Calculated properties

r²SCAN run on CuTaCl6 (space group R-3) finished: formation energy = -1.31 eV per atom
r2SCAN+rVV10 run on Ni₂KSe₂ (space group I4/mmm) finished: formation energy = -0.63 eV per atom
r2SCAN+rVV10 run on CaSrIBr₃ (space group Pc) finished: formation energy = -2.22 eV per atom
r2SCAN+rVV10 run on BeGaF5 (space group C2/c) finished: formation energy = -3.18 eV per atom
r²SCAN run on AuYSi (space group P6₃mc) finished: formation energy = -0.92 eV per atom
r²SCAN run on Hf₂CN (space group R3̄m) finished: formation energy = -1.56 eV per atom
r²SCAN run on NaLiN₂O₆ (space group R3̄) finished: formation energy = -1.01 eV per atom
r²SCAN run on MgTiF6 (space group R-3) finished: formation energy = -3.77 eV per atom
r2SCAN+rVV10 run on AgHoSb₂ (space group P4/nmm) finished: formation energy = -0.69 eV per atom
r²SCAN run on Sr6MgCd (space group P4/mmm) finished: formation energy = -0.09 eV per atom
r²SCAN run on NaRh₂O₄H (space group P2₁/m) finished: formation energy = -1.16 eV per atom
r2SCAN+D4 run on MoHgO₄ (space group I4₁/a) finished: formation energy = -1.58 eV per atom
r²SCAN run on WLi₂O₄ (space group P2₁2₁2₁) finished: formation energy = -2.37 eV per atom; vs experiment: WLi2O4 (trigonal, R-3): formation enthalpy = -1604 kJ/mol
optB86b-vdW run on SrLiSb (space group Pnma) finished: formation energy = -1.02 eV per atom
r²SCAN run on WCr₂LiO₆ (space group R3) finished: formation energy = -2.29 eV per atom
HSE06+D3 run on AuGaS3 (space group Pmma) finished: formation energy = -0.34 eV per atom
GGA-PBE run on Al₆Be₃Ni₂Sr (space group P6/mmm) finished: formation energy = -0.30 eV per atom
r²SCAN run on Ga₆S₇ (space group P3m1) finished: formation energy = -0.76 eV per atom
GGA-PBEsol run on Pt₂W (space group Immm) finished: formation energy = -0.38 eV per atom
r²SCAN run on Cu₆S₅ (space group R3̄) finished: formation energy = -0.04 eV per atom
r²SCAN run on CuBr (space group P4/nmm) finished: formation energy = -0.33 eV per atom; vs experiment: CuBr (zincblende, F-43m): formation enthalpy = -105 kJ/mol (298 K)
r2SCAN+rVV10 run on Ag2GaAl2 (space group I4/mmm) finished: formation energy = 0.03 eV per atom
r²SCAN run on Si₈BAs (space group P1) finished: formation energy = -0.01 eV per atom
r2SCAN+rVV10 run on PtKRb (space group P4/nmm) finished: formation energy = 0.04 eV per atom